{"compound": "MgFe6P4", "space_group": "P-6m2", "method": "HSE06", "density of states within about 0.4 eV of the Fermi level [states/eV per atom]": 0.290}
{"compound": "La4CSe3", "space_group": "P2/c", "system": "Se(C)^{×} defect, 32-atom supercell", "method": "PBEsol", "density of states within about 0.4 eV of the Fermi level [states/eV per atom]": 0.430}
{"compound": "InCoTiS3", "space_group": "P21/m", "system": "neutral Co vacancy, 36-atom cell", "method": "HSE06", "remark": "doubtful: the average over energy may be far from the value at the Fermi level itself, and can even change the other way", "density of states within about 0.4 eV of the Fermi level [states/eV per atom]": 0.076, "spin polarisation near the Fermi level [%]": -75.09}
{"compound": "Cu6Zn6In", "space_group": "C2/m", "method": "r2SCAN+SOC", "density of states within about 0.4 eV of the Fermi level [states/eV per atom]": 0.202}
{"compound": "Pt7PdGe2Si6", "space_group": "Pm", "method": "PBEsol", "density of states within about 0.4 eV of the Fermi level [states/eV per atom]": 0.263}
{"compound": "Sc2Zn3Si", "space_group": "Fmmm", "system": "V(Si)^{×} defect, 36-atom supercell", "method": "r2SCAN+D3(BJ)-ATM", "density of states within about 0.4 eV of the Fermi level [states/eV per atom]": 0.534}
{"compound": "Zr4Bi3", "space_group": "I-43d", "method": "TM", "density of states within about 0.4 eV of the Fermi level [states/eV per atom]": 0.794}
{"compound": "δ-Pd2Al3", "system": "Pb(Al) defect (11-fold site), on 1 of 27 sublattice sites", "method": "optB88-vdW", "density of states within about 0.4 eV of the Fermi level [states/eV per atom]": 0.244}
{"compound": "CaAu4P2", "space_group": "P42/mnm", "method": "r2SCAN", "density of states within about 0.4 eV of the Fermi level [states/eV per atom]": 0.194}
{"compound": "Mg4YCu2", "space_group": "R-3m", "method": "HSE06", "density of states within about 0.4 eV of the Fermi level [states/eV per atom]": 0.309}
{"compound": "TiTaCo5Pt", "space_group": "Pmm2", "method": "r2SCAN+SOC", "density of states within about 0.4 eV of the Fermi level [states/eV per atom]": 0.811}
{"compound": "B2 PdIn", "system": "Sc(In) defect, on 1 of 16 sublattice sites", "method": "r2SCAN", "density of states within about 0.4 eV of the Fermi level [states/eV per atom]": 0.352}